Formula, System, Method, Remark, Energy of the adsorbed products relative to the separated reactants [eV], Overall energy change of reaction from isolated reactants to isolated products [eV], ΔE_des (gaseous product) [eV]
clean W(110), "reaction C8H10N* + H2O → PhNMe2 + OH* at a full inhibitor layer of N,N-dimethylaniline (bound by PhNMe2 → C8H10N* + ½ H2; 2.0 per nm²), supercell area of 1.48 nm²", rev-vdW-DF2//r2SCAN+rVV10, r2SCAN+rVV10 missed its lab check on layers' densities and losses, -0.13, 1.44, 1.57